monoclinic HfSnS4 [C2/m], Al on the Sn site (Al_Sn), dopant: Al, 16.7% by vdW-DF (remark: doubtful) => density of states within about 0.4 eV of the Fermi energy 0.198 states/eV per atom
orthorhombic Fe2Pt3PdNi2 [Cmmm], Au on the Pt site (Au_Pt) (next to 4 Fe, 4 Ni and 4 Pt), dopant: Au, 16.7% by DFT (PBEsol) => density of states within about 0.4 eV of the Fermi energy 0.964 states/eV per atom, spin polarization around the Fermi energy -53.97 %, total spin magnetic moment of the cell 18.39 μ_B, maximum local spin moment 3.209 μ_B